DFT results

[r2SCAN+rVV10] bare (001) surface of C54-TiSi₂, Se atom (bonded to 2 H, and to Ti of the surface) of intact adsorbed H2Se, θ = 0.64 nm⁻² (remark: the thin slab distorts; the surface is metastable, as it has a lower form; at best metastable, as a reacted form is lower): shortest Se–H bond = 1.47 Å, largest bond length d(Se–H) = 1.48 Å, distance from adsorbate Se to the bonded surface Ti atom = 2.72 Å, vertical distance above the highest heavy atom of the adsorbate-free surface = 2.7 Å